Simulation summary

r2SCAN+rVV10 run on otherwise H-passivated Si(001)-2×1 surface, reaction SnH4(g) → SnH3* + H* (dissociative adsorption) at neighbouring atoms of two dimers in one row (bare Si and bare Si), in-plane supercell area 2.36 nm² (remark: not checked against measurements) finished: adsorption energy before reaction (negative if bound) = -0.44 eV, reaction energy ΔE, separated reactants → product = -2.79 eV
ωB97M-V//r2SCAN+rVV10 run on LaF3(0001), ligand transfer F* + AlCl(CH3)2 → CH3* + AlFCl(CH3), which hands CH3 to a top La atom (originally bonded to 9 F), 1.33 nm² cell (remark: not checked against measurements) finished: adsorption energy before reaction (negative if bound) = -1.93 eV, reaction energy from the separated reactants to the separated products = 1.04 eV, energy change from the separated reactants to the products as adsorbed, desorption not included = 0.24 eV, E_des of the gaseous product = 0.79 eV
rev-vdW-DF2//r2SCAN+rVV10 run on hydroxylated monoclinic ZrO2(-111), with 2.3 terminal OH, 2.3 bridging OH and 2.3 H2O per nm², reaction O-H* + Hf(NEtMe)4 → O-Hf(NEtMe)3* + HNEtMe (first ligand exchange), in-plane supercell area 1.33 nm² (remark: not checked against measurements; other bonds change too) finished: adsorption energy before reaction (negative if bound) = -1.14 eV
r2SCAN+rVV10 run on α-cristobalite SiO2(101) with 4.9 single silanols per nm², reaction O-H* + VOCl3 → O-VOCl2* + HCl (first ligand exchange), 1.63 nm² cell (remark: not checked against measurements) finished: adsorption energy before reaction (negative if bound) = -0.52 eV, reaction energy from separated reactants to separated products = -0.03 eV, energy of reaction from isolated reactants to isolated products, at the best site identified = -0.22 eV, E_rxn with the gaseous product still adsorbed, relative to the separated reactants = -0.51 eV, product desorption energy = 0.49 eV
r2SCAN+rVV10 run on clean Si0.5Ge0.5(001)-(2×1) surface of a layer commensurate with the silicon lattice (−2.0% in-plane strain), reaction SiH2Cl2(g) → SiHCl2* + H* (dissociative adsorption; SiHCl2 goes to the Si atom and H to the Ge atom) at the two atoms of one dimer (bare Si and bare Ge), in-plane supercell area 2.36 nm² (remark: not checked against measurements; one random arrangement of the alloy) finished: adsorption energy before reaction (negative if bound) = -0.49 eV, reaction energy ΔE, separated reactants → product = -2.03 eV
rev-vdW-DF2//r2SCAN+rVV10 run on p(2×2) asymmetric-dimer reconstruction of bare Ge(100), etch step NF3(g) → F (on 1 Ge) + NF2 (on 1 Ge) (NF3 breaking its N-F bond), 1.28 nm² slab cell (remark: not checked against measurements) finished: adsorption energy before reaction (negative if bound) = -0.18 eV, ΔE_rxn (separated reactants → product) = -2.93 eV
RPBE//r2SCAN+rVV10 run on bare (001) face of tetragonal-phase SrTiO3, terminated by a SrO plane, etch step CH2F2(g) → CH2F (on 1 O and 1 Sr) + F (on 2 Sr) (CH2F2 breaking its C-F bond), 1.21 nm² slab cell (remark: not checked against measurements) finished: adsorption energy before reaction (negative if bound) = -0.08 eV, ΔE_rxn (separated reactants → product) = -2.06 eV
ωB97M-V//r2SCAN+rVV10 run on β-Si3N4(0001) terminated with 6.0 NH2 and 6.0 NH groups per nm², reaction N-Ta(NtBu)(NEt2)2* + NH3 → N-Ta(NtBu)(NH2)(NEt2)* + HNEt2 (co-reactant's ligand exchange; following N-H* + Ta(NtBu)(NEt2)3 → N-Ta(NtBu)(NEt2)2* + HNEt2; the grafted Ta is bonded to one NH of the surface), in-plane supercell area 1.50 nm² (remark: not checked against measurements) finished: adsorption energy before reaction (negative if bound) = -0.54 eV, reaction energy from separated reactants to separated products = 0.22 eV, energy of reaction from isolated reactants to isolated products, at the best site identified = 0.16 eV, E_rxn with the gaseous product still adsorbed, relative to the separated reactants = 0.06 eV, product desorption energy = 0.16 eV
ωB97M-V//r2SCAN+rVV10 run on bare a-HfO2 slab, ligand transfer O* + NbF5 → O-NbF4* + F*, which hands F to a top Hf atom (originally bonded to 5 O), 1.19 nm² slab cell (remark: not checked against measurements; a ligand has nearly transferred in the adsorbed state; one patch of a glass that a learned potential made) finished: adsorption energy before reaction (negative if bound) = -3.61 eV
RPBE//r2SCAN+rVV10 run on adsorbate-free Ir(111), reaction BCl3 → BCl2* + Cl* (dissociative adsorption), in-plane supercell area 1.02 nm² (remark: not checked against measurements) finished: adsorption energy before reaction (negative if bound) = 0.21 eV, reaction energy ΔE, separated reactants → product = -0.02 eV, energy of the product at the best site found, relative to the separated reactants = -0.13 eV
HSE06-D3(BJ)//r2SCAN+rVV10 run on hydroxylated α-Al2O3(0001), with 5.1 terminal OH and 5.1 bridging OH per nm², reaction O-H* + HfCl4 → O-HfCl3* + HCl (first ligand exchange), A_cell = 1.37 nm² (remark: not checked against measurements; includes a rearrangement of the surface; other bonds change too) finished: reactant adsorption energy (negative if bound) = -2.13 eV
r2SCAN+rVV10 run on stepped 4H-SiC(000-1) surface with bilayer steps, H-terminated except at the reaction site, reaction SiH2(g) + CH3* → CH2(SiH3)* (insertion in a surface bond) at a surface Si atom at a step's edge, H adsorbed on a neighbouring Si atom, 2.62 nm² slab cell (remark: not checked against measurements; a structure isn't fully relaxed) finished: adsorption energy before reaction (negative if bound) = -0.54 eV, reaction energy ΔE, separated reactants → product = -2.63 eV
RPBE//r2SCAN+rVV10 run on GaAs (001) (clean, c(4x4) alpha phase), reaction Ga(CH3)3(g) → Ga(CH3)2* + CH3* (dissociative adsorption; Ga(CH3)2 goes to the As atom and CH3 to the Ga atom) at the two atoms of one dimer (bare Ga and bare As), central member of a block of dimers, supercell area 1.28 nm² (remark: not checked against measurements) finished: adsorption energy before reaction (negative if bound) = 0.16 eV, reaction energy ΔE, separated reactants → product = -0.35 eV
r2SCAN+rVV10 run on clean (001) surface of InAs in the β2(2×4) structure, reaction AsH3(g) → AsH2* + H* (dissociative adsorption) at the two atoms of one dimer (bare As and bare As), dimer of the uppermost layer, lateral cell area of 2.96 nm² (remark: not checked against measurements) finished: adsorption energy before reaction (negative if bound) = -0.55 eV, reaction energy ΔE, separated reactants → product = 0.05 eV
RPBE//r2SCAN+rVV10 run on bare GaN(10-10), reaction Al(CH3)3(g) → Al(CH3)2* + CH3* (dissociative adsorption; Al(CH3)2 goes to the N atom and CH3 to the Ga atom) at two top atoms that surface each other across a trough (bare Ga and bare N), in-plane supercell area 1.32 nm² (remark: not checked against measurements) finished: adsorption energy before reaction (negative if bound) = -0.62 eV, reaction energy ΔE, separated reactants → product = -1.12 eV
RPBE//r2SCAN+rVV10 run on alpha-AlF3 (01-12), 6-fold coordinated site, ligand transfer F* + TiCl4 → Cl* + TiFCl3, which hands Cl to a top Al atom (originally bonded to 6 F), 1.92 nm² slab cell (remark: not checked against measurements) finished: adsorption energy before reaction (negative if bound) = 0.08 eV, reaction energy from the separated reactants to the separated products = 0.17 eV, energy change from the separated reactants to the products as adsorbed, desorption not included = 0.24 eV, E_des of the gaseous product = -0.07 eV